compound	space group	case	functional	lattice constant a [Å]	lattice constant c [Å]	mean distance from the doped site to its 4 nearest neighbours [Å]	change in volume per atom [%]
CdPbO3	R-3, #148	F atom occupying an O lattice site (F_O), 1 in 18	DFT-r2SCAN	5.726	15.05	2.428	1.590